Computed values

LDA predicts that cubic Hf2CuGa [Fm-3m, cubic] (remark: doubtful) has a Fermi velocity averaged over the Fermi surface of 3.047 10⁵ m/s.

PBEsol predicts that DyPtSi3 [I4mm] has a volumetric mass density of 8.593 g/cm3, an avg. NN distance r_NN of 2.512 angstrom, an a of 4.208 angstrom, a unit-cell parameter c of 9.642 angstrom and an average Pt-site bond length (5 nearest neighbors) of 2.381 angstrom.

r²SCAN+rVV10 gives triclinic Pt2Te2ClF3 [P1, triclinic] a V/N of 20.2 A^3/atom.

r²SCAN gives CdZn3S4 [Amm2] a mean high-frequency relative permittivity of 5.473 and an orientationally averaged refractive index in the long-wavelength limit of 2.339.

PBEsol predicts that CoAg5 [Cmmm] (remark: not the ground state) has a ΔE_f of 0.25 eV atom⁻¹.

HISS gives tetragonal In4N2PAs [I-42m, tetragonal] a theoretical VBM–CBM gap of 0.00 eV.

r²SCANh predicts that Hg2Zn3Se4Te [R3m] has a V/N of 26.4 A^3/atom.

PET-MAD-S 1.6 (machine-learned potential) gives tetragonal Ta4Pd [I4/mmm, tetragonal] a K_0 of 172 GPa.

PBEsol gives zincblende CoN a N(E) within ~0.2 eV of E_F of 0.706 states/eV per atom, a Fermi velocity averaged over the Fermi surface of 5.068 10⁵ m/s, a G_Hill of 52.97 GPa, a polycrystalline Young's modulus (Hill) of 149.5 GPa, an elastic constant C11 of 329.1 GPa and an elastic constant C12 of 254.0 GPa.

r²SCAN predicts that orthorhombic CrIr5 [Cmmm, orthorhombic] has a ΔE_f of -0.15 eV atom⁻¹.

PET-MAD-S 1.6 (machine-learned potential) gives Sc4In2CN [P-3m1] a ΔE_f of -1.03 eV atom⁻¹.

PBEsol+D3(BJ) predicts that orthorhombic MgGeAsP [I2_12_12_1, orthorhombic] (remark: doubtful) has a m_e* of 0.31 m_e.

PBEsol predicts that trigonal Mg4CdZnO6 [P-3m1, trigonal] has a K_0 of 160 GPa.

PBEsol gives rhombohedral ordered SnS0.2Te0.8 [R-3m, rhombohedral] a K_0 of 49 GPa.

PBEsol gives hexagonal La3CuAl3Ge2 [P-62m, hexagonal] a ρ(300 K) of 90.3 μΩ cm.

PET-OMAD-S (machine-learned potential) predicts that rhombohedral ordered Mg0.5Zn0.5Se0.5Te0.5 [R3m, rhombohedral] has a ΔE_f of -0.79 eV atom⁻¹.